bare ruthenium(0001), reaction triazole → C2H3N3* (with its ring open; triazole = 1,2,4-triazole), 1.01 nm² surface unit cell / r²SCAN+rVV10 / N-N separation in the transition state, bond broken in the reaction: 1.98 Å / lower limit on the imaginary-mode wavenumber at the TS: 397 cm⁻¹